chalcopyrite In0.5Ga0.5Sb(110), 6.7 Å thick
functional: HSE06
ionization energy: 4.96 eV

CsPbBr3 (Cmcm), (100) surface, 6.7 Å film
functional: HISS+SOC
ionization energy: 5.22 eV
observed: CsPbBr3 (orthorhombic perovskite, Pnma): ionisation energy = 5.3 eV (polycrystalline film, measured in air, photoelectron spectroscopy in air)

rhombohedral Cs4HgP2(11-20) (R-3m), 9.2 Å thick
functional: PBEsol
ionization energy: 2.44 eV

ordered In0.5Ga0.5Cl3, freestanding sheet
functional: HSE06
ionization energy: 9.02 eV

tetragonal ZnCN2(110) (I-42d), 6.2 Å thick
functional: HSE06
remark: doubtful: the cells may differ in a second way, such as a distortion that only some of them made, so their differences needn't come from the stated change
ionization energy: 7.01 eV

monoclinic Co2Ge3O8(100) (C2/m), 4.8 Å thick
functional: HISS
ionization energy: 6.85 eV

tetragonal TiNbO4(110) (I41md), 9.4 Å thick
functional: LDA
ionization energy: 5.11 eV

cubic SrSnF6(001) (Fm-3m), 17.5 Å thick
functional: PBEsol+D3(BJ)
ionization energy: 8.90 eV

monoclinic Cu2ZnSiSSe3(010) (Cm), 3.8 Å thick
functional: PBEsol
ionization energy: 5.49 eV

monoclinic SrHOBr(010) (C2/m), 10.6 Å thick
functional: PBEsol
ionization energy: 5.80 eV

triclinic YAsS4 (P-1), freestanding sheet, 2-layer
functional: LDA
ionization energy: 6.73 eV

orthorhombic BiF3(001) (Cmcm), 10.9 Å thick
functional: HISS+SOC
ionization energy: 9.86 eV

orthorhombic SnO2(100) (Pnma), 9.2 Å thick
functional: r2SCAN+D3(BJ)
ionization energy: 7.22 eV
observed: SnO2 (P42/mnm): ionisation energy = 7.9 eV

Ag2CdP2S6, freestanding sheet
functional: HSE06
ionization energy: 6.76 eV

monoclinic UPb2TeO8(001) (P21/c), 4.0 Å thick
functional: PBEsol
ionization energy: 6.03 eV

Li2WO4-IV(100), 9.8 Å thick
functional: LDA
ionization energy: 6.07 eV

HfZr2S6 (R-3), sheet, 2 layers
functional: optB88-vdW
ionization energy: 6.71 eV

tetragonal Cs2SnCl3Br(100) (I4mm), 13.7 Å thick
functional: HSE06
ionization energy: 4.86 eV

monoclinic KAuBr3(100) (C2/m), 16.2 Å thick
functional: HSE06
ionization energy: 6.16 eV

InAlBP3 (Pmn21), (100) surface, 11.1 Å film
functional: vdW-DF3-opt2
ionization energy: 5.46 eV

tetragonal Li2BaSiTe4(100) (I-42m), 15.0 Å thick
functional: r²SCAN
ionization energy: 5.64 eV

orthorhombic Ga2BN2P(100) (Imm2), 8.0 Å thick
functional: HISS
ionization energy: 6.23 eV

tetragonal Li2O(001) (P42/mnm), 9.2 Å thick
functional: LDA
ionization energy: 5.20 eV

Na3LaCl6 (R-3), (11-20) surface, 14.0 Å film
functional: r2SCAN+D3(BJ)
ionization energy: 7.19 eV